Calculated properties

formula  system  theory  remark  avg. bond length (stretching bonds) [Å]  bond-projected interatomic force constant in Cartesian coordinates [eV/Å²]
OH-terminated α-cristobalite SiO2(101) with 4.9 single Si-OH groups per nm²  band of the symmetric La-O stretch of OH bonded to La (one mode per cell) at the reacting site before the step La-O-H* + Hf(NMe2)4 → La-O-Hf(NMe2)3* + HNMe2 (earlier: LaCp3 binds at O-H and loses Cp as CpH, then H2O replaces the grafted group's Cp with OH, releasing CpH (twice)), slab model with a cell area of 1.6 nm²  r2SCAN+rVV10  other bonds also changed, which the equation doesn't show  2.222  10.0